{"compound": "interstitial In in amorphous Ga₂O₃", "system": "charge state q = +3, electron chemical potential at midgap, average over the cells' most stable sites", "method": "PBEsol on r2SCAN geometries", "remark": "not checked against measurements; a learned potential made the glass", "solution energy (against bulk In) [eV]": -2.35, "solution energy (against a free In atom) [eV]": -5.08}
{"compound": "MoN", "space_group": "Pnma", "system": "Sn on Mo's site", "method": "RPBE on r2SCAN geometries", "remark": "not checked against measurements; the perfect host can distort, which makes this less sure", "solution energy (against bulk Sn and bulk Mo) [eV]": 4.09}
{"compound": "WN (tungsten mononitride)", "space_group": "Pm3̄m", "system": "bound S–vacancy pair, with the vacancy on the N site,, S coordination: 4 W + 8 N, incl. E_f of the N vacancy, μ_S from S₂(g), μ_N from elemental N", "method": "PBEsol on rescaled r2SCAN geometries", "remark": "not checked against measurements", "solution energy (without zero-point energy) [eV]": 1.76, "solution energy (with zero-point energy from r2SCAN) [eV]": 1.81}
{"compound": "RuSi (ruthenium monosilicide)", "space_group": "Pm3̄m", "system": "Re(Si), element-rich limits at μi = μi(pure element) or where a vacancy formation energy reaches zero, other compounds neglected", "method": "DFT-r2SCAN", "remark": "not checked against measurements; may not be converged with the cell's size", "solution energy (Ru-rich, Re from bulk Re) [eV]": 3.06, "solution energy (Si-rich, Re from bulk Re) [eV]": 3.33}
{"compound": "Ni₂Si (dinickel silicide)", "space_group": "Pnma", "system": "Re(Ni), most favorable crystallographically distinct site, rich conditions limited only by the pure elements or spontaneous vacancies, no other intermetallics or compounds included", "method": "RPBE on r2SCAN geometries", "remark": "not checked against measurements", "solution energy (Ni-rich, Re from bulk Re) [eV]": 0.95, "solution energy (Si-rich, Re from bulk Re) [eV]": 0.18}
{"compound": "NbC (niobium monocarbide)", "space_group": "Fm3̄m", "system": "bound F–vacancy pair, with the vacancy on the C site,, F coordination: 6 Nb + 12 C, incl. E_f of the C vacancy, μ_F from F₂(g), μ_C from elemental C", "method": "PBEsol on rescaled r2SCAN geometries", "remark": "not checked against measurements; the defect's cell may have distorted, which slightly raises its energy", "solution energy (without zero-point energy) [eV]": -2.13, "solution energy (with zero-point energy from r2SCAN) [eV]": -2.13}
{"compound": "TiB₂ (titanium diboride)", "space_group": "P6/mmm", "system": "Au(B)", "method": "optB86b-vdW on r2SCAN geometries", "remark": "not checked against measurements; may not be converged with the cell's size", "solution energy (against bulk Au and bulk B) [eV]": 6.81}
{"compound": "NbB2", "space_group": "P6/mmm", "system": "interstitial Pd", "method": "optB86b-vdW on r2SCAN geometries", "remark": "not checked against measurements; it pushes an atom of B off its site", "solution energy (against bulk Pd) [eV]": 6.72}
{"compound": "IrO₂ (iridium dioxide)", "space_group": "P4₂/mnm", "system": "Si(Ir)", "method": "DFT-r2SCAN", "remark": "not checked against measurements", "solution energy (against bulk Si and bulk Ir) [eV]": -4.65}
{"compound": "an extra Si atom in amorphous W2C", "system": "relaxed from the largest voids, mean over sites", "method": "PBEsol on r2SCAN geometries", "remark": "not checked against measurements; a learned potential made the glass; an estimate, as the glass settled further at some sites; the glass settled further at some sites", "solution energy (against bulk Si) [eV]": 0.06}
{"compound": "TaN (tantalum mononitride)", "space_group": "P6̄m2", "system": "Pd(Ta)", "method": "RPBE on r2SCAN geometries", "remark": "not checked against measurements", "solution energy (against bulk Pd and bulk Ta) [eV]": 3.69}
{"compound": "OsAl", "space_group": "Pm3̄m", "system": "Hf(Os)", "method": "PBEsol on r2SCAN geometries", "remark": "not checked against measurements", "solution energy (against bulk Hf and bulk Os) [eV]": 0.07}
{"compound": "interstitial Ta impurity in hydrogenated silicon carbonitride dielectric (amorphous SiCN:H, [H] = 39 at.%)", "system": "for q = 0, averaged over cells with only the lowest-energy site of each counted", "method": "HSE06 on r2SCAN geometries", "remark": "not checked against measurements; the glass is a bond-switching model", "solution energy (against a free Ta atom) [eV]": -5.31}
{"compound": "NiSi2", "space_group": "Fm-3m", "system": "Cd on Ni's site", "method": "optB86b-vdW on r2SCAN geometries", "remark": "not checked against measurements", "solution energy (against bulk Cd and bulk Ni) [eV]": 4.64}
{"compound": "amorphous GeSe2", "system": "one HCl molecule, at one cell's lowest site, centred 3.39 Å from the nearest atom of the undisturbed glass, closest contact H to Se 2.34 Å", "method": "r2SCAN on r2SCAN+rVV10 geometries", "remark": "not checked against measurements; a learned potential made the glass", "solution energy (from the free gas, negative if bound) [eV]": -0.21}
{"compound": "Ru₂Al₃", "space_group": "I4/mmm", "system": "bound C–vacancy pair, with the vacancy on the Ru site,, C next to 4 Ru and 1 Al, one Al atom moved from its own site to a site of Ru, including the vacancy's formation, C taken from diamond, removed Ru referred to the pure element", "method": "DFT-r2SCAN", "remark": "not checked against measurements", "solution energy (without zero-point energy) [eV]": 3.83}
{"compound": "Mo₃Si (trimolybdenum silicide)", "space_group": "Pm3̄n", "system": "Cr(Mo)", "method": "RPBE on r2SCAN geometries", "remark": "not checked against measurements", "solution energy (against bulk Cr and bulk Mo) [eV]": 0.24}
{"compound": "ZrSi₂ (zirconium disilicide)", "space_group": "Cmcm", "system": "Au(Zr)", "method": "optB86b-vdW on r2SCAN geometries", "remark": "not checked against measurements", "solution energy (against bulk Au and bulk Zr) [eV]": 3.96}
{"compound": "one excess Nb atom in hydrogenated a-SiN at 20 at.% H", "system": "charge state q = +3, electron chemical potential at midgap, average over the cells' most stable sites", "method": "DD-PBE0 on r2SCAN geometries", "remark": "not checked against measurements; the glass is a bond-switching model; the guest binds to a flaw of the glass in some cells", "solution energy (against a free Nb atom) [eV]": -2.71}
{"compound": "MoSi₂ (molybdenum disilicide)", "space_group": "I4/mmm", "system": "Be(Mo)", "method": "DFT-r2SCAN", "remark": "not checked against measurements; may not be converged with the cell's size", "solution energy (against bulk Be and bulk Mo) [eV]": 4.19}
{"compound": "interstitial Sn in amorphous ZrO₂", "system": "for q = 0, averaged over cells with only the lowest-energy site of each counted", "method": "DFT-r2SCAN", "remark": "not checked against measurements; a learned potential made the glass", "solution energy (against bulk Sn) [eV]": 2.63, "solution energy (against a free Sn atom) [eV]": -0.50}
{"compound": "TiSi (titanium monosilicide)", "space_group": "Pnma", "system": "Pt(Ti)", "method": "optB86b-vdW on r2SCAN geometries", "remark": "not checked against measurements", "solution energy (against bulk Pt and bulk Ti) [eV]": 1.90}
{"compound": "Nb₂N (diniobium nitride)", "space_group": "P3̄1m", "system": "substitutional vanadium on the Nb site, element-rich limits at μi = μi(pure element) or where a vacancy formation energy reaches zero, other compounds neglected", "method": "PBEsol on r2SCAN geometries", "remark": "not checked against measurements", "solution energy (Nb-rich, V from bulk V) [eV]": 0.31, "solution energy (N-rich, V from bulk V) [eV]": -1.30}
{"compound": "Ti2N", "space_group": "P42/mnm", "system": "Nb on Ti's site, rich limits set by the pure elements or spontaneous vacancies, ignoring other compounds", "method": "DFT-r2SCAN", "remark": "not checked against measurements", "solution energy (Ti-rich, Nb from bulk Nb) [eV]": 0.71, "solution energy (N-rich, Nb from bulk Nb) [eV]": -1.50}
{"compound": "SnO₂ in the amorphous state", "system": "one Ne atom, at the minimum-energy site of one simulation cell, centre 2.7 Å from the closest atom of the guest-free glass, closest contact Ne···O = 2.73 Å", "method": "PBE0-D3(BJ) on r2SCAN+rVV10 geometries", "remark": "not checked against measurements; a learned potential made the glass", "solution energy (from the free gas, negative if bound) [eV]": -0.02}
{"compound": "AuAl₂ (purple gold)", "space_group": "Fm3̄m", "system": "Na(Au), element-rich limits at μi = μi(pure element) or where a vacancy formation energy reaches zero, other compounds neglected", "method": "RPBE on r2SCAN geometries", "remark": "not checked against measurements", "solution energy (Au-rich, Na from bulk Na) [eV]": 4.25, "solution energy (Al-rich, Na from bulk Na) [eV]": 3.00}
{"compound": "HfC", "space_group": "Fm-3m", "system": "interstitial B, most stable site, B next to 3 C and 1 Hf, B taken from α-rhombohedral B", "method": "RPBE on rescaled r2SCAN geometries", "remark": "not checked against measurements", "solution energy (without zero-point energy) [eV]": 2.80}
{"compound": "RhAl (rhodium aluminide)", "space_group": "Pm3̄m", "system": "Mn(Rh)", "method": "DFT-r2SCAN", "remark": "not checked against measurements", "solution energy (against bulk Mn and bulk Rh) [eV]": 1.93}
{"compound": "Ta₄N₅", "space_group": "I4/m", "system": "bound C–vacancy pair, with the vacancy on the N site,, most stable of the inequivalent N sites, C next to 5 Ta, N vacancy formation counted, C source CH₄ → H₂, removed N referenced to pure N", "method": "DFT-r2SCAN", "remark": "not checked against measurements", "solution energy (without zero-point energy) [eV]": 2.58, "solution energy (with zero-point energy) [eV]": 2.03}
{"compound": "TiSi₂ (titanium disilicide)", "space_group": "Fddd", "system": "Bi(Si)", "method": "optB86b-vdW on r2SCAN geometries", "remark": "not checked against measurements", "solution energy (against bulk Bi and bulk Si) [eV]": 2.26}
{"compound": "interstitial Rh in amorphous Y₂Si₂O₇", "system": "charge state q = +1, electron chemical potential at midgap, average over the cells' most stable sites", "method": "HSE06 on r2SCAN geometries", "remark": "not checked against measurements; a learned potential made the glass", "solution energy (against a free Rh atom) [eV]": -2.68}
{"compound": "TiSi₂O₆ in the amorphous state", "system": "one H2O molecule, at the minimum-energy site of one simulation cell, centre 2.14 Å from the closest atom of the guest-free glass, closest contact O···Ti = 2.24 Å", "method": "r2SCAN on r2SCAN+rVV10 geometries", "remark": "not checked against measurements; a learned potential made the glass; bonds of the glass change", "solution energy (from the free gas, negative if bound) [eV]": -0.66}